DFT results

## RuFeRhGa in F-43m, (110) surface, 8.4 Å film
WC results
D(E) averaged from about 0.2 eV below to about 0.2 eV above EF: 0.888 states/eV per atom
DOS spin polarization near EF: 22.06 %
highest spin moment of any atom: 3.078 μ_B

## tetragonal Hf₂NbCN₂ in I4mm, #107, (110) slab, 9.0 Å film
PBEsol results
D(E) averaged from about 0.2 eV below to about 0.2 eV above EF: 0.356 states/eV per atom

## CaLa₂O₂, (101) film, about 12 Å thick (on the ordered crystal's own axes), with Pr for the outermost La
SOGGA results
D(E) averaged from about 0.2 eV below to about 0.2 eV above EF: 1.605 states/eV per atom
DOS spin polarization near EF: 49.76 %
highest spin moment of any atom: 2.089 μ_B

## tetragonal VPd₂Au₂ in I4/mmm, #139, (110) slab, 7.8 Å film
PBEsol results
D(E) averaged from about 0.2 eV below to about 0.2 eV above EF: 0.747 states/eV per atom